DFT results

r2SCAN+D4 predicts that La6(NH2)2As5 [C2/m] has a bulk modulus of 39 GPa.
r2SCAN+U gives the point defect Va_O^{×} in FeAl8(AsO4)9 [C2] a change of the net moment by a vacancy of 0.00 μB.
r2SCAN gives Ba2Sc8Mg7Zr16C19 [R-3m] a surface energy of the lowest termination of the easiest face of 0.39 J/m² and a work function of the lowest termination of the easiest face of 2.41 eV.
PET-MAD, on structures that it relaxed and DFT didn't predicts that the (010) surface of KTi2O4 [Pmmn] (remark: on (010), next to K and Ti) has a barrier to splitting gaseous H2 by a learned potential, which relaxed the structures of 1.78 eV, a barrier to splitting adsorbed H2 by a learned potential, which relaxed the structures of 1.91 eV, a transition-state energy for splitting H2 by a learned potential, which relaxed the structures of 1.78 eV and an energy of H2's fragments side by side by a learned potential, which relaxed the structures of 1.15 eV.
r2SCAN gives Ca4MgTe3Se2 [Immm] a magnetic moment of 0.00 μB/atom.
r2SCAN+D4 gives LaTe3 [P2_1/m] a volume of 36.2 Å³/atom.
r2SCAN predicts that LaRhSi2 [Cmcm] has a density of 6.40 g/cm³, an energy above competing phases of 5 meV/atom, a cohesive energy of 5.66 eV/atom and a states at Fermi level of 0.48 per eV per atom.
r2SCAN gives La2AsF2 [P-3m1] a surface energy of the lowest termination of the easiest face of 0.54 J/m² and a work function of the lowest termination of the easiest face of 1.77 eV.
r2SCAN gives the (013) surface of KMgBi [Pnma] a surface energy of 0.38 J/m2.
r2SCAN predicts that SrZr4N6 [Cmcm] has a formation energy of -1.76 eV/atom.
HSE06 predicts that Ge9O16 [P1] has a theoretical band gap of 1.39 eV.
r2SCAN predicts that Ca4Bi2O [Pnma] has a formation energy of -1.69 eV/atom.
G0W0 with spin-orbit coupling predicts that MgSe [P6_3/mmc] has a theoretical band gap of 3.73 eV. In the lab, MgSe (zinc blende, F-43m) shows a band gap of 4.05 eV (300 K).
r2SCAN+rVV10 gives the (01-13) surface of Cd3TeSeS [P3m1] a surface energy of 0.47 J/m2.
r2SCAN gives LiSc3S4 [R-3m] a theoretical band gap of 0.00 eV.
r2SCAN gives the (001) surface of ZrTiGe [P4/nmm] an adsorption energy of whole CH4 in r2SCAN of -0.19 eV.